When the (100) surface of Y2VAsO8 (space group I-4m2) (10.6 Å film) is calculated with DFT-PBEsol, the ionization energy is 7.4 eV. When the CoNi3Cu2 (11-20) surface (space group No. 156) (6.2 Å thin film) is calculated with r²SCAN+rVV10 (remark: doubtful: it includes the strain energy of another functional's geometry), the surface formation energy is 2.6 J m-2. We ran HSE12s on Nb incorporated on the Zr sublattice (NbZr) in Zr2Ag3 (space group No. 139) (1/10 substitution) and found that its mean density of states in a window of roughly ±0.4 eV centred on E_F is 0.407 states/eV per atom. When the ε-ditungsten carbide (11-20) surface (7.8 Å thin film) is calculated with DFT (r2SCAN), the ⟨d_NN⟩ is 2.068 angstrom, the slab thickness between the outermost nuclei is 6.399 angstrom and the minimum distance between any two atoms is 2.035 angstrom. We ran DFT (LDA) on the Ge5S2Se2Te (11-20) surface (space group No. 160) (3.9 Å thin film) (remark: doubtful: it includes the strain energy of another functional's geometry) and found that its surface formation energy is 0.4 J m-2. When Ag5Te2S (space group C2/c) is calculated with DFT (r2SCAN), the mean atomic volume is 25 A^3/atom. We ran DFT (r2SCAN) on U3Pd2PtIn3 (space group P-6) and found that its mean atomic volume is 22 A^3/atom. When the Al3B2P4As (0 1 0) surface (space group No. 8) (3.6 Å thin film) is calculated with PBEsol+D3(BJ), the electron affinity (EA) is 4.0 eV. We ran vdW-DF2 on Ag6Cu (space group No. 148) (remark: doubtful: it includes the strain energy of another functional's geometry) and found that its formation enthalpy is 0.2 eV atom⁻¹. We ran DFT-PBEsol on Sc4SbTeS2 (space group No. 10) and found that its bulk elastic modulus is 88 GPa. We ran DFT (r2SCAN) on the (010) surface of Ba2PdPH (space group P21/m) (8.8 Å film) and found that its ionization energy is 2.6 eV. When a (001) film of YScSb2 (about 8 Å thick ({110} on the underlying cubic axes), with Bi for the outermost Sb) is calculated with rMS-RPBEl, the mean density of states in a window of roughly ±0.2 eV centred on E_F is 0.391 states/eV per atom. We ran r²SCAN+rVV10 on 2H-niobium diselenide and found that its mean density of states in a window of roughly ±0.4 eV centred on E_F is 0.711 states/eV per atom. We ran PET-MAD-S 1.6 (machine-learned potential) on CsGaSe2 (space group No. 15) (remark: without LO-TO splitting) and found that its ω_max(Γ) is 286 cm⁻¹. When Cu incorporated on the Pt sublattice (CuPt) in Y2PtSi3 (space group No. 191) (1/4 substitution) is calculated with hybrid DFT (HSE06), the mean density of states in a window of roughly ±0.4 eV centred on E_F is 0.279 states/eV per atom. We ran DFT-PBEsol on AgCuGa2Te3Se (space group No. 1) and found that its bulk elastic modulus is 55 GPa. When a (0001) thin film of MgAg3 (t ≈ 7 Å, outermost Ag atoms replaced with Zn) is calculated with HISS (remark: doubtful), the mean density of states in a window of roughly ±0.2 eV centred on E_F is 0.367 states/eV per atom. We ran PET-MAD-S 1.6+D3(BJ) (machine-learned potential) on Si incorporated on the Al sublattice (SiAl) (site 4 of 4) in GaAl7As8 (space group No. 38) (1/21 substitution) and found that its ΔE_sub is 1.1 eV. When a (10-10) film of Sr2LaAg6 (about 14 Å thick ({11-20} on the underlying hexagonal axes), with Au for the outermost Ag) is calculated with hybrid DFT (HSE06), the work function Φ is 3.3 eV. When Cd3Zn4Se7 (space group R3) is calculated with LC-ωPBE, the calculated largest eigenvalue gap in the neighborhood of the Fermi level is 6.399 eV and the calculated gap between the highest occupied and lowest unoccupied levels is 6.399 eV. We ran BEEF-vdW on Lu incorporated on the Ba sublattice (LuBa) in 2H-barium nickelate (space group No. 194) (1/6 substitution) (remark: doubtful: it includes the strain energy of another functional's geometry) and found that its ΔE_sub is -0.4 eV. We ran DFT (r2SCAN) on the ζ-V4C3 (10-11) surface (12.5 Å thin film) and found that its mean density of states in a window of roughly ±0.2 eV centred on E_F is 0.522 states/eV per atom. We ran DFT-PBEsol on Ba3MgAg2 (space group No. 123) (remark: without LO-TO splitting) and found that its ω_max(Γ) is 147 cm⁻¹. We ran DFT-PBEsol on CrRh2Co (space group No. 139) (remark: doubtful) and found that its net magnetic moment μ is 0.2 μB per atom. When a neutral Pd vacancy in Mg2PdBi (space group P4/mmm) (32-atom cell, from the pure elements) is calculated with MS1 (remark: doubtful: it includes the strain energy of another functional's geometry), the formation energy is 1.7 eV. When Cd incorporated on the Li sublattice (CdLi) in alpha-lithium oxide (1/32 substitution) is calculated with r²SCAN+D4, the total magnetic moment per cell is 1 μB and the highest spin magnetic moment among all atomic sites is 0.126 μB. When La2YLu3O9 (space group P3m1) is calculated with DD-PBE0, the calculated largest eigenvalue gap in the neighborhood of the Fermi level is 5.997 eV and the calculated gap between the highest occupied and lowest unoccupied levels is 5.997 eV. When ZrPtSi2 (space group P21/m) is calculated with DFT (r2SCAN), the mean density of states in a window of roughly ±0.4 eV centred on E_F is 0.222 states/eV per atom. We ran r²SCAN+D3(BJ) on Ga substituting for Te in SnTeS4 (space group Pmn21) (1 in 4) and found that its ΔE_sub is -1.5 eV. When U2CoPtSn (space group No. 26) is calculated with rVV10, the mean density of states in a window of roughly ±0.4 eV centred on E_F is 2.044 states/eV per atom, the spin polarisation of the electronic states near the Fermi level is 62.43 % and the highest spin magnetic moment among all atomic sites is 1.799 μB. We ran hybrid DFT (HSE06) on the Au3GaSn (0 1 0) surface (space group No. 11) (6.3 Å thin film) (remark: doubtful) and found that its mean density of states in a window of roughly ±0.2 eV centred on E_F is 0.293 states/eV per atom. When a (11-20) thin film of Mg2PbS3 (thickness: approx. 8 Å, indexing: ordered cell, substitution: Zn for outermost Pb) is calculated with hybrid DFT (HSE06), the ionization energy is 6.2 eV.